Calculated properties

interstitial H near the interface of SiO₂ on Si₀.₇₅Ge₀.₂₅(001) strained to Si, site in a-SiO₂ at 1.0 Å from interface no. 2, bound to 1 O in the +1 state and to 1 Si in the -1 state
functional: HISS
remark: one site in one model; the same calculation in HSE06 missed its lab check
+1/-1 trap level above the Si₀.₇₅Ge₀.₂₅ valence band edge: 0.86 eV